1. Mo (space group Im-3m), Ni-C pair (Ni on Mo's site and interstitial C), 108-site supercell, 1.83 Å apart, sharing 4 host neighbours, C beside 5 Mo: RPBE on rescaled r2SCAN geometries (remark: not checked against measurements; the interaction reaches far, so further shells and periodic images may matter) binding energy of the complex (positive if association is favoured) 0.972 eV